Simulation summary

| formula | space group | method | result |
|---|---|---|---|
| Co2HfZr2S8 | C2/m | PET-OMat-S (machine-learned potential) | shear modulus (VRH average) 45.13 GPa; Young's modulus (Voigt–Reuss–Hill average) 111.6 GPa; isotropic Poisson ratio (VRH) 0.236; longitudinal wave velocity of the polycrystalline aggregate 5.109 km s⁻¹; transverse sound velocity v_t of the polycrystalline aggregate 3.002 km s⁻¹; Θ_D (elastic) 372.9 K |
| Ca₂Ni₃CuSnSi | P3m1 | PBEsol | volume 18.2 Å^3/atom |